Simulation summary

formula & symmetry & system & theory & remark & result \\
\hline
Ta$_{1-x}$W$_{x}$ (x = 0.5) & Im-3m & statistically disordered mixed crystal & DFT (r2SCAN) & - & average NN distance d(Ta–Ta) 2.83 angstrom; average tantalum–tungsten nearest-neighbour (NN) separation 2.79 angstrom; average NN distance d(W–W) 2.77 angstrom \\
C$_{2}$MgMnO$_{6}$ (10-14) & R-3 & outermost layer O, subsurface O and MgMnC$_{2}$O$_{2}$, from the bulk band edges & r²SCAN+U & - & electron affinity (EA) 1.95 eV \\
bulk Janus 3R-molybdenum sulfide selenide & - & small hole polaron & r²SCAN+rVV10 & no self-trapped carrier was found & polaron self-trapping energy 0.00 eV \\
hexagonal diamond silicon & P6$_{3}$/mmc & N$_{\mathrm{Si}}$ & r²SCAN with HSE06 band edges & - & number of singly occupied orbitals in the +1 charge state 0.00; number of singly occupied orbitals in the 0 charge state 1; number of singly occupied orbitals in the -1 charge state 0.00 \\
CaF$_{4}$Zn & I4$_{1}$/a & V$_{\mathrm{F}}$ & r²SCAN with HSE06 band edges & - & photoluminescence linewidth at room temperature for recombination of a valence-band hole with the defect in charge state -1 0.91 eV \\
Ca2RuSbO7 & Fd-3m, no. 227 & configurationally random alloy & DFT (r2SCAN) & - & mixing energy per atom (ΔE$_{mix}$) 10.4 meV atom⁻¹; regular-solution interaction parameter 0.228 eV per shared site; net spin magnetization 0.00 μB/atom; crystallographic density D$_{x}$ 5.08 g/cm3; relative volume of mixing ΔV$_{mix}$/V$_{Vegard}$ 0.2 % \\
Al2.5Ru1.5C3 & R-3m & random alloy & DFT (r2SCAN) & - & mixing energy per atom (ΔE$_{mix}$) 212.0 meV atom⁻¹; regular-solution interaction parameter 1.583 eV per shared site; net spin magnetization 0.00 μB/atom; crystallographic density D$_{x}$ 5.16 g/cm3; relative volume of mixing ΔV$_{mix}$/V$_{Vegard}$ 2.0 % \\
ZnMn$_{3}$O$_{7}$·3H$_{2}$O & R-3 & - & hybrid DFT (HSE06) & - & calculated bandgap in the monolayer limit 3.68 eV \\